DFT results

formula  space group  system  theory  result
TiAgAl  No. 194  -  r²SCAN+rVV10  near-Fermi-level density of states (DOS, window half-width ≈ 0.2 eV) 0.893 states/eV per atom
CdSiN₂  No. 122  at a pressure of 20 GPa  HISS+SOC  computed minimum vertical band gap 4.949 eV